First-principles data

| crystal | symmetry | experiment | theory | ΔE_f [eV/atom] |
|---|---|---|---|---|
| InCrS3 | R3c | - | r2SCAN meta-GGA | -0.85 |
| LiPdPtBe | F4̄3m | - | r2SCAN meta-GGA | -0.63 |
| HgSn₂ | I4/mmm | - | r²SCAN+rVV10 | 0.15 |
| Li₂CaGe₂ | I4/mmm | - | r²SCAN+rVV10 | -0.52 |
| Zr₅F₁₆ | P4/nnc | - | r2SCAN meta-GGA | -3.78 |
| CsHfIO6 | P2/c | - | r²SCAN+rVV10 | -1.86 |
| Mg₂TiS₄ | Cmm2 | - | HSE06 hybrid DFT | -1.51 |
| V₂O₅ (vanadium(V) oxide) | C2/m | V2O5 (Pmmn): formation enthalpy = -370.6 kcal/mol (298.15 K) | r²SCAN+rVV10 | -2.49 |
| Ca₅P₈ | C2/m | - | r²SCAN+rVV10 | -1.07 |
| Sr3InRhO6 | R-3c | - | r²SCAN+rVV10 | -2.44 |
| Hf3Mo2ReGe3 | Amm2 | - | r2SCAN meta-GGA | -0.53 |
| Tl₂NiMnO₆ | R3 | - | r²SCAN+U | -1.23 |
| triclinic IrTe2 | P-1 | - | r²SCAN+rVV10 | -0.31 |
| SrBi₃O₄Br₃ | I4mm | - | rev-vdW-DF2 | -1.57 |
| IrGaGe | Cm | - | r2SCAN meta-GGA | -0.34 |
| Ti2O3F2·4H2O | C2/m | - | r²SCAN+rVV10 | -1.93 |